Computed values

formula	system	functional	remark	increase in infrared intensity per cell (equivalent single line of the same height) [km/mol]
α-cristobalite SiO2(101) with 4.9 single silanols per nm²	gain peak (mostly the antisymmetric C-H stretch of CH3 bonded to O) in the infrared difference spectrum (after less before, reacting groups only, field normal to the surface, 20 cm-1 line width) of the step O-H* + Hf(OMe)4 → O-Hf(OMe)3* + MeOH, 1.6 nm² cell	r²SCAN+rVV10	not checked against measurements; the product may have lower forms	36
bare AlN(10-10)	gain peak (mostly the antisymmetric deformation of CH3 bonded to N; the lower in wavenumber of 2 such) in the infrared difference spectrum (after less before, reacting groups only, field normal to the surface, 20 cm-1 line width) of the step SiMe3(NMe2) → SiMe3* + NMe2*, 0.9 nm² supercell	r²SCAN+rVV10	not checked against measurements; the product may have lower forms	2.4
β-Si3N4(0001) with surface densities of 6.0 nm⁻² for NH2 and 6.0 nm⁻² for NH	gain peak (mostly the antisymmetric N-H stretch of weakly hydrogen-bonded NH2 bonded to Si) in the infrared difference spectrum (after less before, reacting groups only, field normal to the surface, 20 cm-1 line width) of the step N-H* + SiMe3Cl → N-SiMe2Cl* + CH4, 1.5 nm² supercell	r²SCAN+rVV10	not checked against measurements; the product may have lower forms	14
otherwise H-saturated Si(110) surface	gain peak (mostly the antisymmetric stretch of H bonded to two Si) in the infrared difference spectrum (after less before, reacting groups only, field normal to the surface, 20 cm-1 line width) of the step SiH3* → SiH* + H2(g) (at two bonded surface atoms (Si-SiH3 and Si-H)), 1.3 nm² supercell	r²SCAN+rVV10	not checked against measurements; this method's intensities are noisy on Si and Ge, and weak ones by twofold or more; the product may have lower forms	57
H-terminated Ge(100)-(2×1) (one H per dimer atom)	gain peak (mostly the symmetric C-H stretch of CH3 bonded to Si) in the infrared difference spectrum (after less before, reacting groups only, field normal to the surface, 20 cm-1 line width) of the step Ge-H* + SiMe3(NMe2) → Ge-SiMe3* + HNMe2, 1.3 nm² supercell	r²SCAN+rVV10	not checked against measurements; this method's intensities are noisy on Si and Ge, and weak ones by twofold or more; the product may have lower forms	5.2
clean (-111) facet of m-HfO2	gain peak (mostly the rock of CH3 bonded to N; the highest in wavenumber of 3 such) in the infrared difference spectrum (after less before, reacting groups only, field normal to the surface, 20 cm-1 line width) of the step SiMe3(NMe2) → SiMe3* + NMe2*, 1.3 nm² supercell	r²SCAN+rVV10	not checked against measurements; the product may have lower forms	5.8
α-Al2O3(0001) (hydroxylated, bridging OH: 15.3 nm⁻²)	gain peak (mostly the antisymmetric C-H stretch of CH3 bonded to Si) in the infrared difference spectrum (after less before, reacting groups only, field normal to the surface, 20 cm-1 line width) of the step O-H* + SiMe3Cl → O-SiMe3* + HCl, 1.4 nm² supercell	r²SCAN+rVV10	not checked against measurements; the product may have lower forms	20
H-terminated Si0.5Ge0.5(100)-(2×1) (one H per dimer atom)	gain peak (mostly the antisymmetric C-H stretch of CH3 bonded to N; the higher in wavenumber of 2 such) in the infrared difference spectrum (after less before, reacting groups only, field normal to the surface, 20 cm-1 line width) of the step Si-H* + Hf(NMe2)4 → Si-Hf(NMe2)3* + HNMe2, 1.2 nm² supercell	r²SCAN+rVV10	not checked against measurements; this method's intensities are noisy on Si and Ge, and weak ones by twofold or more; one random arrangement of the alloy; the product may have lower forms	4.7